First-principles data

## a free-standing (-111) film of 6 cation layers cut from monoclinic (P21/c) HfO2, bare, doped with 1 Si for Hf per 44 Å² cell, dopants in the outermost cation layer
r2SCAN+rVV10 results
remark: not checked against measurements
mean change on doping in the bond vectors of cation layer 1, counted from the face near the dopants: 0.60 Å
mean change on doping in the bond vectors of cation layer 2, counted from the face near the dopants: 0.12 Å
mean change on doping in the bond vectors of cation layer 3, counted from the face near the dopants: 0.04 Å
mean change on doping in the bond vectors of cation layer 4, counted from the face near the dopants: 0.02 Å
mean change on doping in the bond vectors of cation layer 5, counted from the face near the dopants: 0.01 Å
mean change on doping in the bond vectors of cation layer 6, counted from the face near the dopants: 0.01 Å

## alpha-quartz SiO2 in P3221, Hg on Si's site, charge +1, spin 3/2, about C1 symmetry, nucleus: O with 1 Si at 1.69 Å and 1 Hg at 1.98 Å, 2.99 Å from the atom with the most spin
r2SCAN on HSE06 geometries results
remark: a lower, rearranged state exists; the ground state is unsure
quadrupolar coupling constant χ of oxygen-17: -6.41 MHz
Voronoi spin population of the atom: 0.560 electrons